| Crystal | Theory | Remark | Gate dielectric density [g/cc] | Insulator ε_∞ |
|---|---|---|---|---|
| amorphous Ta0.7Zn0.3O1.49N0.37/GaN | DFT (r2SCAN) | a learned potential made the glass | 7.335 | 4.630 |
| amorphous Hf0.8Mg0.2O1.8/1L-MoS2 | DFT (r2SCAN) | a learned potential made the glass; this method failed its lab check | 8.253 | 3.931 |
| amorphous Al0.5Zr0.5O1.27N0.32/1L-MoTe2 | DFT (r2SCAN) | a learned potential made the glass; this method failed its lab check | 4.238 | 4.093 |
| amorphous Ta0.9Zr0.1O2.45 on GaP | DFT (r2SCAN) | a learned potential made the glass; this method failed its lab check | 6.536 | 3.876 |
| amorphous Si0.9Nb0.1O2.05/Si | DFT (r2SCAN) | a learned potential made the glass; this method failed its lab check | 2.377 | 2.250 |
| amorphous B0.8Si0.2O1.6 on SiGe | DFT (r2SCAN) | a learned potential made the glass; this method failed its lab check | 1.681 | 1.969 |
| amorphous Lu2Zn2O5 on Si | DFT (r2SCAN) | a learned potential made the glass; this method failed its lab check | 7.902 | 3.849 |
| amorphous Si0.7Mg0.3O1.03N0.44 on monolayer MoS2 | DFT (r2SCAN) | a learned potential made the glass; this method failed its lab check | 2.603 | 2.742 |
| amorphous PN0.24O2.14/1L-MoS2 | DFT (r2SCAN) | a learned potential made the glass; this method failed its lab check | 1.888 | 2.033 |
| amorphous Y0.6Zr0.4O1.7/Si | DFT (r2SCAN) | a learned potential made the glass; this method failed its lab check | 5.171 | 4.077 |
| amorphous HfSiO4/Si | DFT (r2SCAN) | a learned potential made the glass; this method failed its lab check | 5.170 | 2.932 |
| amorphous Tm0.6Al0.4O0.91N0.39/InGaAs2 | DFT (r2SCAN) | a learned potential made the glass; this method failed its lab check | 7.079 | 4.012 |
| amorphous Al0.7Zr0.3O1.41N0.16/GaN | DFT (r2SCAN) | a learned potential made the glass | 3.727 | 3.406 |
| amorphous Mg0.5Si0.5O1.29N0.14/1L-WS2 | DFT (r2SCAN) | a learned potential made the glass; this method failed its lab check | 2.527 | 2.503 |
| amorphous AlLaO3/Si | DFT (r2SCAN) | a learned potential made the glass; this method failed its lab check | 4.780 | 3.421 |
| amorphous Ga0.7Ta0.3O1.54N0.17/SiGe | DFT (r2SCAN) | a learned potential made the glass; this method failed its lab check | 5.856 | 3.719 |